hafnia in P21/c, #14, decohesion at a (-111) layer of interstitial hydrogen atoms, baddeleyite (monoclinic), a < b < c, β = 100°, 4.57 H/nm² (2 per primitive surface cell), charge-neutral cell, cleaved between planes 0.67 Å apart, O-terminated on both faces
functional: r2SCAN
remark: not checked against measurements
change in the relaxed work of separation per H atom (its segregation energy from the crystal to the new surface, negative if it embrittles): -0.93 eV
relative change in the relaxed work of separation (from the pure crystal's): -26.6 %
relaxed work of separation (both faces together): 1.88 J/m²

iridium in Fm-3m, #225, decohesion at a (111) layer of interstitial hydrogen atoms, H coverage of the plane 15.63 atoms nm⁻² or 1 per primitive 1×1 cell, no net cell charge, cleavage through a 2.22 Å interlayer gap
functional: RPBE on rescaled r²SCAN geometries
change in the relaxed work of separation per H atom (its segregation energy from the crystal to the new surface, negative if it embrittles): -1.37 eV
relative change in the relaxed work of separation (from the pure crystal's): -80.4 %